pyrochlore gadolinium stannate, Sn-site Si, 1/8 substitution
functional: r²SCAN
total spin magnetic moment of the cell: 56 Bohr magnetons
largest atomic spin magnetic moment: 6.750 Bohr magnetons

Cu2ZnGeTe4 (I-42m)
functional: PET-MAD-S 1.6 (machine-learned potential)
ΔHf: -0.2 eV/atom

In₅Ga₂P₇ (R3m, #160), Ga-site Ge (site 2 of 2), 1/6 substitution
functional: GGA-PBEsol
remark: doubtful: it relaxed to a cell whose proportions differ from the given one's by over 8%
calculated HOMO-LUMO gap: 0.000 eV

Bi2STeI2, Br substituting for I (site 2 of 2) in a sheet, 1 in 12
functional: GGA-PBEsol
remark: doubtful
valence band maximum below the vacuum level: 6.1 eV

NbV2C2 (R-3m), (11-20) surface, 10.5 Å film
functional: HSE03
DOS within ~0.2 eV of EF: 0.450 states/eV per atom

Ca₃Cu₆As₃SbP₂ (P31m, #157)
functional: MACE-MPA-0 (machine-learned potential)
V/N: 20 Å³ per atom

RbMnVBr6 (P312), (11-20) surface, 10.0 Å film
functional: HSE06
calculated energy gap: 2.2 eV

Zr₃Ti₅PN₇ (C222, #21), middle dopant–dopant configuration
functional: OFR2
DOS within ~0.4 eV of EF: 0.474 states/eV per atom